According to HSE06, a vacancy of N next to a vacancy of Si in beta-Si3N4 (P63/m) (charge +1, spin 1, on the N site with 3 Si at a mean 1.73 Å, about C1 symmetry, nucleus: N with 2 Si at 1.71 to 1.72 Å, 3.02 Å from the atom with the most spin) has a ¹⁴N HFC principal value A_ii (lowest in magnitude) of -0.36 MHz, a ¹⁴N A-tensor eigenvalue of intermediate magnitude of -0.87 MHz, an A(¹⁴N) principal value (largest in magnitude) of 54.6 MHz and a core-polarization correction to the ¹⁴N Fermi-contact hyperfine coupling of -18.3 MHz.
According to HSE06, a nearest-neighbor F_i–F_i pair in wurtzite gallium(III) nitride (charge -1, spin 1/2, about Cs symmetry, nucleus: N with 4 Ga at 1.92 to 1.97 Å, 2.69 Å from the atom with the most spin, mean of 2 alike) has a ¹⁴N HFC principal value A_ii (lowest in magnitude) of 6.73 MHz, a ¹⁴N A-tensor eigenvalue of intermediate magnitude of 6.76 MHz, an A(¹⁴N) principal value (largest in magnitude) of 15.1 MHz and a core-polarization correction to the ¹⁴N Fermi-contact hyperfine coupling of -2.50 MHz.
According to HSE06, a nearest-neighbor Va_N–H_i pair in orthorhombic Si2N2O (disilicon dinitride oxide) (Cmc2_1) (charge +1, spin 1/2, about C1 symmetry, nucleus: N with 3 Si at 1.70 to 1.73 Å, 3.17 Å from the atom with the most spin) (remark: this charge is never the stable one) has a ¹⁴N HFC principal value A_ii (lowest in magnitude) of 14.2 MHz, a ¹⁴N A-tensor eigenvalue of intermediate magnitude of 14.5 MHz, an A(¹⁴N) principal value (largest in magnitude) of 22.7 MHz and a core-polarization correction to the ¹⁴N Fermi-contact hyperfine coupling of -2.27 MHz.